{"formula": "Ti2ZrS4Se2", "sg": "#156", "case": "(0001) plane strained biaxially by +1%", "xc": "r²SCAN+D3(BJ)", "calculated minimum direct energy gap [eV]": 0.208}
{"formula": "AlNbO4", "sg": "F-43m", "case": "on the lattice of AlVO4", "xc": "HISS", "calculated minimum direct energy gap [eV]": 7.452}